Within PBE+D2, Mg4ZnO5 [I4/mmm, tetragonal] (remark: doubtful: it includes the strain energy of another functional's geometry) is found to have a formation enthalpy of -2.52 eV per atom.
InScZnO4 [R3m] (-1% uniaxial strain along [11-20]) was studied in DFT (LDA), where its m_h* (harmonic average over directions) equals 1.795 m₀, its strain energy per atom equals 0.633 meV atom⁻¹ and its applied uniaxial stress (σ > 0 for tension) equals -1.524 GPa.